We ran r2SCAN molecular dynamics on one impact of a neutral 25 eV Ar atom on surface obtained by adding 13.5 F atoms per nm² to pristine Si(100) with tilted dimers in p(2×2) order (incident along the normal, aimed at a point 0.1 Å from the highest Si atom, on a line that passes 1.30 Å from F 0.8 Å above the top and 1.50 Å from F 0.6 Å above the top, slab at 0 K, depths below the host's highest atom, negative above it) (remark: one trajectory, not a mean) and found that its rise in potential energy 1.2 fs into the simulation is -0.03 eV, its rise in potential energy 7.1 fs into the simulation is 0.15 eV, its rise in potential energy 13.1 fs into the simulation is 1.83 eV, its rise in potential energy 19.6 fs into the simulation is 8.07 eV, its rise in potential energy 24.7 fs into the simulation is 12.99 eV and its rise in potential energy 36.4 fs into the simulation is 12.75 eV.

We ran HSE06 on r2SCAN geometries on a Zn atom (bonded to 4 O; to 5 O without the defect; 2.62 Å from the defect) at interstitial H (charge +1; as a hydroxyl; nearest metals Zn at 2.5 Å, In at 2.6 Å, Zn at 2.6 Å, Ga at 2.7 Å and Zn at 2.9 Å) in amorphous InGaZnO₄ with a low mass density of 5.53 g cm⁻³ (remark: such values missed their lab check; a learned potential made the glass; the structure isn't a minimum in HSE06; includes a lasting rearrangement of the glass) and found that its electric quadrupole interaction constant C_Q(⁶⁷Zn) is 19.0 MHz.

We ran r2SCAN on C on O's site next to Ge on Ga's site in beta-Ga2O3 (C2/m) (charge +1, on the O site with 3 Ga at 1.84 to 1.94 Å and the Ga site with 4 O at 1.84 to 1.87 Å) and found that its net Bader charge of one oxygen atom located 2.9 Å from the centre of the defect is -1.30 e, its net Bader charge of one oxygen atom located 3.0 Å from the centre of the defect is -1.30 e, its Bader charge of one Ga atom 3.1 Å from the defect center (lower value of the 2 types at that distance) is 1.89 e, its net Bader charge of one gallium atom located 3.1 Å from the center of the defect, for the higher-valued of 2 kinds of site there is 1.97 e, its net Bader charge of one oxygen atom located 3.1 Å from the centre of the defect is -1.30 e and its net Bader charge of one oxygen atom located 3.7 Å from the centre of the defect is -1.30 e.

We ran optB88-vdW//rev-vdW-DF2 on OSiO_ads → SiO_ads + O_ads on aluminum-terminated theta-phase CuAl₂(001) (remark: not checked against measurements; the surface itself rearranges) and found that its ΔrE for separately adsorbed species is -0.08 eV.

When a parallel-stacked ZrSe₂ (top)/GaSe (bottom) bilayer in the AbbA BcA configuration (sites lettered from the bottom, anions in capitals, strained to a common lattice) is calculated with r2SCAN+rVV10 (remark: not checked against measurements), the valence band maximum at the Γ point with respect to the top-surface vacuum level is -5.956 eV, the layer 1 character of the valence-band maximum (bottom layer = 1) is 0.00 %, the layer 2 character of the valence-band maximum (bottom layer = 1) is 100 %, the M-point conduction-band minimum (CBM) measured from the upper-surface vacuum level is -5.200 eV, the share of the CBM partial charge density in layer 1 from the bottom is 1 % and the share of the CBM partial charge density in layer 2 from the bottom is 99 %.

We ran optB88-vdW//rev-vdW-DF2 on a layer of adsorbed C2H5C5H4 on a Ru(0001) slab (1.02 nm² cell) (remark: not checked against measurements) and found that its mean reaction energy per adsorbate for forming the adlayer from CH₄(g) and H₂(g), at 1.0 nm⁻² is 4.66 eV, its mean reaction energy per adsorbate for forming the adlayer from CH₄(g) and H₂(g), at 2.0 nm⁻² is 4.80 eV, its mean reaction energy per adsorbate for forming the adlayer from CH₄(g) and H₂(g), at 2.9 nm⁻² is 5.01 eV and its mean reaction energy per adsorbate for forming the adlayer from CH₄(g) and H₂(g), at 3.9 nm⁻² is 5.67 eV.

We ran ωB97M-V/SMD//B3LYP-D4 with no outer waters on [Zn(C₂H₂N₃)(H₂O)₅]+ in aqueous media (octahedral, singlet, ligand bound by 1 ring N; ligand, in any protonation state: 1,2,3-triazole) and found that its ε_HOMO is -9.468 eV, its lowest unoccupied molecular orbital (LUMO) energy (state may be diffuse) is 0.491 eV, its ΔG_solv (implicit solvent) is -309.9 kJ mol⁻¹ and its total dipole moment (COM origin) is 8.36 D.

We ran HSE06 on r2SCAN geometries on a Zn atom (bonded to 4 O; 2.19 Å from the defect) at an O vacancy holding one H (charge +1; as H on metal; the missing O was bonded to 2 Ga and 1 Zn; nearest metals Ga at 1.8 Å, Zn at 2.2 Å, Ga at 2.8 Å, Ga at 3.1 Å and Ga at 3.3 Å) in amorphous Ga-Zn oxide (Ga:Zn = 2:1) (remark: such values missed their lab check; a learned potential made the glass) and found that its electric quadrupole interaction constant C_Q(⁶⁷Zn) is -28.6 MHz.